Computed values

wurtzite gallium mononitride (P63mc, hexagonal), complex of Sc replacing Ga and a missing N atom (ScGa–VN), net spin 1 μB at charge +2 and 0 μB at charge +1 | DD-r²SCAN | transition level above valence band (+2/+1): 0.66 eV | transition level below conduction band (+2/+1): 3.03 eV
3C-SiC (F-43m), Fe on Si's site, charge -1, 5 unpaired electrons | PBEsol (remark: its small supercell probably lowers the symmetry) | on-site force constant of Fe (softest direction): 16.4 eV/Å² | on-site force constant of Fe (intermediate direction): 16.7 eV/Å² | on-site force constant of Fe (stiffest direction): 16.7 eV/Å²
gaseous AlH2F⁺, doublet, cation of: fluorodihydridoaluminium | ωB97X-D3(BJ) | shortest Al-H distance (center to ligand): 1.550 Å | longest Al-H distance (center to ligand): 2.075 Å | Al-F distance: 1.605 Å | smallest F-Al-H angle: 98 degrees | largest F-Al-H angle: 163 degrees | H-Al-H angle: 99 degrees
iridium monosilicide (Pnma, orthorhombic), freestanding NW (wire axis ∥ [010], D = 0.74 nm), 10 atoms per repeat, as Ir5Si5 | r2SCAN (remark: not checked against measurements; magnetic here, unlike the bulk, perhaps spuriously) | excess energy over the bulk crystal (0 K): 1.252 eV/atom | excess energy per nominal surface area (0 K): 2.63 J/m²
gas-phase reaction SiH3OH → SiH2O + H2 | PBE0-D3(BJ) (remark: not checked against measurements) | reaction enthalpy at 298 K: 198.9 kJ/mol | reaction entropy at 298 K and 1 bar: 108 J/(mol K)
amorphous InZnO_x (In/Zn = 2/1), O atom (bonded to 2 In and 2 Zn; 3.39 Å from the defect) at an O vacancy (charge 0; the missing O was bonded to 3 In; nearest metals In at 1.4 Å, In at 2.1 Å, In at 2.4 Å, In at 3.3 Å and In at 3.3 Å) | r2SCAN (remark: not checked against measurements; a learned potential made the glass; with the core hole its sign may differ) | initial-state O 1s binding-energy shift (relative to its element's mean in the defect-free film): 0.01 eV | initial-state O 1s binding-energy shift (relative to the same atom without the defect): 0.11 eV
amorphous HfO2 with 6.7 OH/nm², reaction [C2H5S]* + HfCl4 → Cl* + [C2H5S]HfCl3 at a full inhibitor layer of ethanethiol (bound by EtSH + OH* → C2H5S* + H2O; 3.3 per nm²), 1.19 nm² cell | rev-vdW-DF2//r²SCAN+rVV10 (remark: not checked against measurements; in the adsorbed product the ligand only bridges to the surface; one patch of a glass that a learned potential made) | reaction energy (from the separated reactants to the adsorbed products): -0.99 eV
addition channel of the gas-phase RuO4 + H2 reaction leading to RuO2(OH)2 | PW6B95-D3(BJ)//ωB97X-D3(BJ) (remark: not checked against measurements) | reaction enthalpy at 298 K: -245.3 kJ/mol